Calculated properties

Calculations on a Ge3STe2(010) slab (space group Cm) (film thickness 4.0 Å) with HSE06@PBE yield a calculated smallest direct gap of 1.285 eV.